{"compound": "Te4Sb3AsCl4", "space_group": "Cm", "system": "-1% biaxial strain in the (001) plane", "method": "rVV10", "E_strained − E_unstrained [meV/atom]": 0.788, "mean in-plane stress (negative in compression) [GPa]": -0.403}
{"compound": "LaGaSe2", "space_group": "P21", "system": "+3% biaxial strain in the (001) plane, other dimensions held", "method": "r2SCAN", "E_strained − E_unstrained [meV/atom]": 18.14, "mean in-plane stress (negative in compression) [GPa]": 3.561}
{"compound": "cubic magnesium orthogermanate (Mg2GeO4)", "space_group": "Fd-3m", "system": "uniaxial strain ∥ [001]: -1.5%", "method": "rigid-ion Morse (force field)", "E_strained − E_unstrained [meV/atom]": 1.278, "σ_uniaxial (tensile > 0) [GPa]": -2.620}
{"compound": "orthorhombic BaCaMgTe3", "space_group": "Cmcm", "system": "-3% biaxial strain parallel to (100)", "method": "PET-OMat-S (machine-learned potential)", "E_strained − E_unstrained [meV/atom]": 8.440, "mean in-plane stress (negative in compression) [GPa]": -1.333}
{"compound": "NaO2Cl", "space_group": "C2/c", "system": "-0.5% uniaxial strain along [001]", "method": "MACE-MPA-0 (machine-learned potential)", "E_strained − E_unstrained [meV/atom]": 0.051, "σ_uniaxial (tensile > 0) [GPa]": -0.189}
{"compound": "tetragonal Ga2SbS4", "space_group": "I4/m", "system": "+2.4% biaxial strain parallel to (001)", "method": "PBEsol", "E_strained − E_unstrained [meV/atom]": 3.815, "mean in-plane stress (negative in compression) [GPa]": 0.939}
{"compound": "α-silver aluminate", "system": "-1.6% biaxial strain parallel to (0001)", "method": "OFR2", "E_strained − E_unstrained [meV/atom]": 7.125, "mean in-plane stress (negative in compression) [GPa]": -6.475}
{"compound": "monoclinic Sr2SnI6", "space_group": "C2/m", "system": "-1.5% biaxial strain parallel to (001)", "method": "r2SCAN+D3(BJ)", "E_strained − E_unstrained [meV/atom]": 1.426, "mean in-plane stress (negative in compression) [GPa]": -0.345}
{"compound": "B3 beryllium telluride", "system": "uniaxial strain ∥ [001]: +1.5%", "method": "TM", "E_strained − E_unstrained [meV/atom]": 1.191, "σ_uniaxial (tensile > 0) [GPa]": 1.174}
{"compound": "trigonal PtNiCuAl3", "space_group": "P3m1", "system": "uniaxial strain ∥ [1-100]: +2.4%", "method": "r2SCAN+rVV10", "remark": "doubtful", "E_strained − E_unstrained [meV/atom]": 2.635}
{"compound": "monoclinic Ga3AlPSb3", "space_group": "Cm", "system": "-2% biaxial strain parallel to (010)", "method": "r2SCAN", "E_strained − E_unstrained [meV/atom]": 8.975, "mean in-plane stress (negative in compression) [GPa]": -2.743}
{"compound": "B1 potassium fluoride", "system": "+0.8% biaxial strain parallel to (111)", "method": "PBEsol+D3(BJ)", "E_strained − E_unstrained [meV/atom]": 0.281, "mean in-plane stress (negative in compression) [GPa]": 0.458}